crystal  space group  functional  electrons per atom (filled shells, Cs 5p)  band centre from the valence band top (filled shells, Cs 5p) [eV]  electrons per atom (filled shells, Hg 5d)  band centre from the valence band top (filled shells, Hg 5d) [eV]  electrons per atom (filled shells, Cl 3p)  band centre from the valence band top (filled shells, Cl 3p) [eV]
rhombohedral Hg2LiCsCl6  R-3, rhombohedral  r²SCAN+rVV10  6.0  -6.43  10  -5.02  5.6  -1.50